First-principles data

SnGe2Se2Te (11-20) surface (No. 156), 6.2-Å-thick slab; optB88-vdW (remark: doubtful: it includes the strain energy of another functional's geometry); γ_surf: 0.48 J/m^2
Sc3In2AlN6 (100) surface (No. 12), 14.3-Å-thick slab; revPBE; ionization potential (IP): 3.55 eV